Computed values

At the r²SCAN+rVV10 with HSE06 band edges level, the 1L-MoTe₂/PdTe₂ interface (remark: this method failed a lab check: a barrier's change between two contacts, against spectra) shows a barrier height ΦBn of 0.833 eV and a barrier height ΦBp of 0.542 eV.